[HSE06 hybrid DFT] Si on C's site near the interface of SiO2 on 4H-SiC(1-100), 0.2 Å into the amorphous SiO2 from interface 2, at a site bonded to 1 O + 3 Si (remark: one site in one model; its depth differs with its charge; this method missed its lab check): (+1/0) charge transition level above the VBM of amorphous SiO₂ = 3.08 eV, trap depth below the conduction band of amorphous SiO₂, +1/0 transition = 4.39 eV